We ran r2SCAN+rVV10 on the etch step (*Ge)GeCl3 + *Si-Cl → *Ge-*Si + GeCl4(g), where the two that stay were already bonded before the step (GeCl4 leaving, with a neighbour's Cl; once the site has reacted with 2 HCl) on Si0.5Ge0.5(100)-2×1 with one Cl saturating the dangling bond of each dimer atom (at the Ge that starts bonded to Cl at 2.15, Cl at 2.15, Cl at 2.16 and Ge at 2.49 Å, whose 2.49 Å bond breaks, 1.22 nm² cell) (remark: includes the strain of a crowded layer; its k-points omit Γ, so the gap may be too wide; may include the relief of strain in an etched pit; one random arrangement of the alloy) and found that its vacuum-referenced energy of the slab's highest occupied state after reaction and desorption of any volatile product is -5.95 eV and its E_LUMO − E_vac of the slab (after the step, any gaseous product desorbed) is -5.06 eV.
When polar orthorhombic (Pca21) Hf0.5Zr0.5O2 with Mg on 3.12% of the cation sites and W on 3.12% of the cation sites (stress-free, one quasi-random Hf15Zr15MgWO64 cell, lowest unconstrained path found for polarization reversal in 32 formula units) is calculated with PBEsol (remark: not checked against measurements), the ferroelectric switching barrier is 39.7 meV per formula unit.
We ran r2SCAN on an O atom (bonded to 2 In and 2 Zn; 2.88 Å from the defect) at interstitial H (charge -1; as H on metal; nearest metals In at 1.9 Å, Zn at 2.0 Å, In at 2.2 Å, In at 3.0 Å and In at 3.4 Å) in In-Zn-O in the amorphous phase (In:Zn at. ratio 1:1) (remark: not checked against measurements; a learned potential made the glass; usually not the lowest form at this charge; includes a lasting rearrangement of the glass; without the cell's charged background, about 0.2 eV higher per unit of positive charge; with the core hole its sign may differ) and found that its O 1s binding energy shift in the initial-state approximation, relative to the O mean in the pristine film is -0.05 eV and its initial-state contribution to the O 1s binding energy shift, referenced to the same atom with no defect present is -0.06 eV.
We ran rev-vdW-DF2 on the band of the symmetric O-C stretch of CH bonded to two O (mixed with the bend of CH bonded to two O; one mode per cell) at the reacting site after the step O-HfCl3* + HCOOH → O-HfCl2(O2CH)* + HCl (earlier: HfCl4 binds at O-H and loses Cl as HCl) on α-cristobalite SiO2(101) surface with 4.9 single silanol groups per nm² (1.6 nm² cell) (remark: the product may have lower forms) and found that its ⟨d⟩ of the stretching bonds is 1.280 angstrom.
When an O vacancy with added F near the interface of amorphous HfO2 on amorphous SiO2 (2.0 Å into the amorphous HfO2 from interface 1) is calculated with r2SCAN (remark: one site in one model; not checked against measurements), the energy required to remove the F atom to a free atom, with the Fermi level at the CBM of amorphous HfO2 is 4.85 eV.
We ran PBEsol ΔSCF on r2SCAN+rVV10 geometries on a Cl atom (in ClMoO2; bonded to Mo) of the adsorbed product of the step MoO2Cl2 → MoO2Cl* + Cl* on clean Co(0001) surface (coverage 1.19 per nm²) (remark: not checked against measurements; the product may have lower forms) and found that its Cl 2p3/2 binding energy shift relative to Cl bonded to Mo in gas-phase MoO2Cl2 (work function of the adsorbate-free surface added) is -2.95 eV.
We ran r2SCAN+rVV10//rev-vdW-DF2 on CH3O adsorbed on Ru(10-15) precovered with 2,4-dimethylpentadienyl at 1.2 per nm² (1.69 nm² cell, dmpd: 2,4-dimethylpentadienyl) (remark: the same calculation in rev-vdW-DF2 missed its lab check on clean surfaces; the clean surface's cell may differ in width) and found that its shift in adsorption energy vs. the clean surface (positive if weaker) is 0.13 eV.
When C on Si's site near the interface of nitrided SiO2 on 4H-SiC(11-20) (3.7 Å into the 4H-SiC from interface 1, at a site bonded to 4 C) is calculated with HSE06 (remark: one site in one model; one charge is only metastable; this method missed its lab check), the thermodynamic charge-state transition energy (-1/-2) measured from the valence band top of amorphous SiO2 is 5.93 eV and the E_c − E(-1/-2), amorphous SiO2 is 1.54 eV.
We ran ωB97M(2) with measured sublimation enthalpies on the reaction Pt(CH3)3Cp(g) + 5 chd(g) → Pt(s) + 5 C6H6(g) + CpH(g) + 3 H2(g) + 3 CH4(g) (chd: 1,3-cyclohexadiene) (remark: the same calculation in ωB97M-V missed its lab check) and found that its reaction enthalpy ΔH at T = 298 K is -4.47 eV.
We ran ωB97X-D3(BJ) on the gas-phase protolysis Ta(OH)F4 + H2O → Ta(OH)2F3 + HF and found that its reacting Ta-F bond length in reactant 1 is 1.86 angstrom, its Mayer bond order of the first reactant's reacting tantalum–fluorine bond is 1.05, its Hirshfeld partial charge on the Ta atom of the first reactant is 1.00 e, its bond distance d(H–O) (reactant 2, reacting bond) is 0.96 angstrom and its H–O Mayer bond order in the second reactant (reacting bond) is 1.00.
We ran r2SCAN on an O atom (bonded to 4 Zn; 3.08 Å from the defect) at an O vacancy (charge +2; the missing O was bonded to 1 In and 3 Zn; nearest metals Zn at 2.2 Å, Zn at 2.2 Å, In at 2.6 Å, Zn at 2.6 Å and Zn at 3.5 Å) in In-Zn-O in the amorphous phase (In:Zn at. ratio 1:3) (remark: not checked against measurements; a learned potential made the glass; without the cell's charged background, about 0.2 eV higher per unit of positive charge; with the core hole its sign may differ) and found that its O 1s binding energy shift in the initial-state approximation, relative to the O mean in the pristine film is 0.64 eV and its initial-state contribution to the O 1s binding energy shift, referenced to the same atom with no defect present is 0.31 eV.
We ran rev-vdW-DF2 on an ordered monolayer of the carboxylic acid C9H18O2 (R-COOH → RCOO* + H*, R = octyl, H* on a surface anion) on uncovered (0001) surface of the hexagonal phase of La2O3 (4.99 molecules per nm², 2 per cell) (remark: includes a rearrangement of the surface) and found that its number of gauche defects in the chains is 0 per cell, its mean number of adsorbate–substrate bonds is 4 per molecule and its average distance from the adsorbate's O to the surface La atoms it is bonded to is 2.70 angstrom.
When [Zr(C5H7O2)2(OH)2](aq) (octahedral, singlet, ligand bound by 4 carbonyl O; ligand, in any protonation state: acetylacetonate) is calculated with B3LYP-D4/C-PCM with 12 explicit outer waters, the mean d(Zr–O_CO) is 2.169 angstrom, the Zr–O(H) bond length (avg.) is 2.001 angstrom, the hydrogen-bond number N_HB (donor: solute, acceptor: outer waters) is 2 and the number of H-bonds accepted by the solute from the outer waters is 6.
When one S atom on free-standing monolayer 1H-MoS2 with two S vacancies, one in each face and as close as they can be (at the transition state for passing through) is calculated with RPBE-D3(0) on r2SCAN+rVV10 geometries (remark: bonds of the sheet break open; changing places with one of the sheet's atoms may be far easier), the M_tot (spin) is 2 Bohr magnetons.
We ran HSE06 on the Y_Hf-F_O associate in monoclinic hafnia (space group P21/c, #14) (charge -1, spin 1/2, on the O site with 3 Hf at a mean 2.08 Å, about C1 symmetry, nucleus: Hf with 7 O at 2.07 to 2.25 Å, 3.19 Å from the atom with the most spin) (remark: hardly checked against measurements for such a metal; the orbital term is left out, and may be large; the isotropic part lacks core polarization) and found that its isotropic hyperfine coupling constant of ¹⁷⁷Hf is -18.7 MHz and its ¹⁷⁷Hf anisotropic hyperfine parameter b (A∥ = a + 2b) is 6.04 MHz.
We ran r2SCAN on an O atom (bonded to 2 In and 2 Zn; 3.04 Å from the defect) at an O vacancy holding one H (charge +1; as H on metal; the missing O was bonded to 3 In; nearest metals In at 2.1 Å, In at 2.3 Å, In at 2.5 Å, Zn at 3.4 Å and In at 3.5 Å) in amorphous 5:1:6 indium-gallium-zinc oxide (remark: not checked against measurements; a learned potential made the glass; without the cell's charged background, about 0.2 eV higher per unit of positive charge; with the core hole its sign may differ) and found that its O 1s binding energy shift in the initial-state approximation, relative to the O mean in the pristine film is 0.25 eV and its initial-state contribution to the O 1s binding energy shift, referenced to the same atom with no defect present is 0.26 eV.
When vacancy-assisted Pd migration in niobium mononitride (space group P-6m2, #187) (on N's site, paired with a vacancy of N) is calculated with r2SCAN (remark: not checked against measurements; the host rearranges differently round the pair and the lone vacancy), the solute–vacancy binding energy (positive = attractive) is 0.55 eV.
We ran optB88-vdW//rev-vdW-DF2 on the reaction Ni(iPr-dad)2* + O* → Ni(iPr-dad)* + CH3CH(CH3)NCH(O)CHNCH(CH3)CH3* on Ni(111) (iPr-dad: 1,4-diisopropyl-1,4-diazabutadiene) (remark: this method puts whole depositions too far uphill) and found that its reaction energy for separately adsorbed reactants and products is 0.29 eV.
We ran RPBE ΔSCF on r2SCAN+rVV10 geometries on a surface Ir atom (bonded to H and 9 Ir; level with the adsorbate-free surface's top heavy atom; one of 2 alike) beside reacted SiH2(NEt2)2 (split into C8H20N2Si (on Ir) and 2 × H (on Ir)) on bare Ir(111) (coverage 0.63 per nm²) (remark: its lab check passed, but had no case like this; other products may be lower) and found that its Ir 4f7/2 core-level binding energy (CLBE, Fermi-level reference, aligned to one measured peak) is 60.33 eV and its E_B(Ir 4f7/2) − E_B(substrate Ir 4f7/2) is -0.48 eV.
We ran r2SCAN on a Pt_Hf center in hafnium monocarbide (space group Fm-3m, #225) (remark: not checked against measurements) and found that its Pt impurity formation energy, referenced to bulk Pt and bulk Hf is 5.24 eV.
We ran r2SCAN on interstitial B at the Σ5 (310)[001] symmetric tilt grain boundary in CsCl-type NiAl (one B atom per 0.52 nm² of boundary, pulled along its normal at 0 K with the lateral lattice held, 112-site bicrystal 5.7 Å across at its narrowest with boundaries 13 Å apart, strain counted from the clean bicrystal's length) and found that its interatomic distance of the Ni-Ni pair the load elongates most, at the ideal strength point is 3.42 angstrom, its maximum cavity radius at peak stress, measured to the closest nucleus is 2.3 angstrom and its maximum lateral displacement between neighbouring atoms at peak stress is 0.3 angstrom.
When a shorted capacitor of tetragonal (P4mm) BaTiO3 (001) on SrO-ended SrRuO3(001) and under Pd(001) (17 cation planes thick, ending in TiO2, cubic perovskite SrRuO3 and fcc Pd strained to fit the film, abrupt single-domain model, polarized away from the top interface, reached by spontaneous reversal from the opposite polarity, planes counted from the interface that the polarization points away from) is calculated with r2SCAN+rVV10 (remark: not checked against measurements), the out-of-plane polar displacement of cations relative to anions in cation layer 13 is 0.13 angstrom, the out-of-plane polar displacement of cations relative to anions in cation layer 14 is 0.11 angstrom, the out-of-plane polar displacement of cations relative to anions in cation layer 15 is 0.12 angstrom, the out-of-plane polar displacement of cations relative to anions in cation layer 16 is 0.12 angstrom and the out-of-plane polar displacement of cations relative to anions in cation layer 17 is 0.09 angstrom.
When Ga on Zr's site next to N on O's site in monoclinic ZrO2 (space group P21/c) (charge +1, spin 1/2, on the O site with 3 Zr at a mean 2.09 Å, about C1 symmetry, nucleus: Zr with 7 O at 2.02 to 2.37 Å, 3.29 Å from the atom with the most spin) is calculated with PBEsol on HSE06 geometries (remark: this charge is never the stable one; the isotropic part lacks core polarization), the ⁹¹Zr anisotropic hyperfine coupling constant b (A∥ = a + 2b) is -2.40 MHz.
When CH2CHCHC on Al-terminated Ni2Al3(10-11) is calculated with rev-vdW-DF2 (remark: this method missed its lab check), the formation energy relative to CH4(g) and H2(g) is 3.34 eV.
We ran r2SCAN on nitrogen-doped GaSb (F-43m) with a dopant concentration of 5.5×10²⁰ atoms/cm³ (3.12% of the antimony replaced) (periodic array of neutral dopants, at the undoped r2SCAN+rVV10 lattice) and found that its mean stress-free linear lattice strain is -0.795 % and its relative change in lattice parameter per unit dopant concentration is -14.48 Å³.
When atomic fluorine on Pd(111) (the most weakly bound atom of an adsorbed layer of 10.1 F atoms/nm² (6 per cell), with the others left on the surface, most stable site) is calculated with rev-vdW-DF2 (remark: metastable, as a structure with a displaced host atom lies lower), the magnitude of the largest host-atom displacement from all F in the simulation cell is 0.11 angstrom and the energy cost of the host-lattice distortion caused by all F atoms in the cell together is 0.24 eV.
We ran harmonic transition-state theory on r2SCAN+rVV10//rev-vdW-DF2 on the SiH2I2* → SiHI2* + H* step on Si-terminated NbSi2(10-12) at a CH3 precoverage of 7.8 nm⁻² (1.53 nm² cell) (remark: the same calculation in rev-vdW-DF2 missed its lab check on clean surfaces' barriers; the surface itself rearranges; an adsorbed state may be short-lived; it may split as it lands; the layer rearranges into a higher form than its reference, and a lower one may exist; may include a further rebuilding of the surface) and found that its log10 k_fwd (s⁻¹) at 200 °C is 0.6, its log10 k_fwd (s⁻¹) at 300 °C is 2.6 and its log10 k_fwd (s⁻¹) at 400 °C is 4.1.
When O on C's site next to Sc on Si's site in 4H-SiC (space group P63mc) (4H polytype, charge 0, spin 1/2, on the hexagonal site of C and the quasi-cubic site of Si, about C1 symmetry, nucleus: Sc with 1 O at 2.05 Å and 3 C at 2.11 to 2.15 Å, part of the defect, 3.05 Å from the atom with the most spin) is calculated with r2SCAN on HSE06 geometries (remark: not checked against measurements), the nuclear quadrupole coupling constant of ⁴⁵Sc is 14.5 MHz.
When Rh(hfac)(CO)2 adsorbed on Rh(211) precovered with 10.1 H per nm² (1.78 nm² cell, hfac: hexafluoroacetylacetonate) is calculated with RPBE//rev-vdW-DF2 (remark: the same calculation in rev-vdW-DF2 missed its lab check on clean surfaces; it binds differently on the clean surface), the shift in adsorption energy vs. the clean surface (positive if weaker) is 1.58 eV.
We ran r2SCAN on a Si vacancy with added H near the interface of SiO2 on Si0.75Ge0.25(001) strained to Si (0.9 Å into the Si0.75Ge0.25 from interface 1) (remark: one site in one model; the defect moves or rebonds away from this site; includes a wider rearrangement of the stack; the passivant doesn't stay bonded at the defect; not checked against measurements) and found that its H binding energy (positive if bound) relative to interstitial H 8.3 Å into Si0.75Ge0.25, Fermi level at the Si0.75Ge0.25 VBM is 1.94 eV, its E_bind(H) w.r.t. H_i 8.3 Å into Si0.75Ge0.25, positive if bound, E_F = E_midgap of Si0.75Ge0.25 is 2.15 eV and its binding energy (positive if bound) relative to interstitial H 8.3 Å into the Si0.75Ge0.25, Fermi level at the CBM of Si0.75Ge0.25 is 1.85 eV.
We ran r2SCAN on the V_Ga-Mg_Ga associate in β-gallium(III) oxide (space group C2/m, #12) (on the Ga site with 4 O neighbours at a mean 1.84 Å and the Ga site with 4 O neighbours at a mean 1.84 Å, net spin 1 μB at charge +1 and 2 μB at charge 0, in a metastable form at charge 0) (remark: the same atoms are lower as another defect; one charge is never the lowest (negative U); the pair isn't bound at some charges) and found that its mass-weighted displacement ΔQ between charge states +1 and 0 is 3.63 amu^½ Å and its maximum displacement of any atom between the q = +1 and q = 0 geometries is 0.53 angstrom.
When the Be_C-As_C associate in cubic diamond (carbon) (charge -1) is calculated with r2SCAN (remark: such values missed their lab check; one k-point can split like atoms by about 0.3 eV), the initial-state C 1s core-level shift (CLS) in binding energy vs. pristine bulk, mean over 3 atoms 1.9 Å from the defect centre is -3.17 eV, the initial-state C 1s core-level shift (CLS) in binding energy vs. pristine bulk, mean over 3 atoms 2.3 Å from the defect centre is -1.19 eV, the initial-state C 1s core-level shift (CLS) in binding energy vs. pristine bulk, mean over 5 atoms 2.6 Å from the defect centre is -0.96 eV and the initial-state C 1s core-level shift (CLS) in binding energy vs. pristine bulk, mean over 3 atoms 3.0 Å from the defect centre is -1.02 eV.